{"formula": "WV2IrO8", "sg": "Imm2", "case": "neutral vanadium monovacancy (v_{V}) (site 1 of 2), cell size N_atoms = 36", "xc": "DFT (r2SCAN)", "average outward relaxation of the first-neighbor shell around the defect [Å]": 0.207, "maximum atomic displacement in the host lattice [Å]": 0.298}
{"formula": "Cs2K2HgSb2", "sg": "R-3m", "case": "Tl substituting for Hg, 1 in 4", "xc": "BEEF-vdW", "total magnetization of the cell [Bohr magnetons]": 0.926, "highest spin magnetic moment among all atomic sites [Bohr magnetons]": 0.063}
{"formula": "WMo3Se4Te4", "sg": "Pmm2", "case": "Ta-for-Mo substitution (Ta_{Mo}) (site 3 of 3), 1 of 6 replaced", "xc": "r²SCAN+rVV10", "total magnetization of the cell [Bohr magnetons]": 0.923, "highest spin magnetic moment among all atomic sites [Bohr magnetons]": 0.283}
{"formula": "Ba2Pt4Ga3Sb", "sg": "C222", "case": "neutral Sb-on-Pt antisite (Sb_{Pt}) (site 1 of 3), cell size N_atoms = 30", "xc": "DFT (r2SCAN)", "average outward relaxation of the first-neighbor shell around the defect [Å]": 0.179, "maximum atomic displacement in the host lattice [Å]": 0.181}